Within harmonic transition-state theory on optB88-vdW//rev-vdW-DF2, CC(C)CHCHCC* dissociation into CCHCHC(C)C* and C* on Ru(10-15) (remark: the same calculation in rev-vdW-DF2 missed its lab check on barriers) is found to have a log10 of the forward rate constant in s⁻¹ (200 °C) of -3.8, a log10 of the forward rate constant in s⁻¹ (300 °C) of -0.8, a log10 of the forward rate constant in s⁻¹ (400 °C) of 1.3 and a log10 of the backward rate constant in s⁻¹ (300 °C, per site at unit coverages) of 1.5.